Computed values

[DFT-HSE06] P on Si's site with added H near the interface of HfO2/SiO2 on Si(001), 3.1 Å into the Si from interface 1, the upper (001) face of Si against SiO2 (remark: one site in one model; the passivant doesn't stay bonded at the defect; not checked against measurements): BE w.r.t. interstitial H at 6.5 Å into Si (BE > 0 if bound, EF = E_VBM of Si) = -0.34 eV, BE vs. interstitial H at depth 6.5 Å in Si (EF at Si midgap, positive = bound) = 0.49 eV, energy gained on trapping H from an interstitial site 6.5 Å deep in the Si with EF at the bottom of the Si conduction band = 0.94 eV